C4MoSiW2 (P3m1, no. 156) | r²SCAN | lattice constant a 3.129 Å | lattice constant c 11.44 Å | density 9.243 g/cm³ | mean distance to the nearest neighbour 1.962 Å | shortest distance between two atoms 1.880 Å
CSi15 (Cmm2, no. 35), C_i^×, 32-atom simulation cell | sX-LDA | computed widest gap near the Fermi level 0.398 eV | computed gap between filled and empty levels 0.398 eV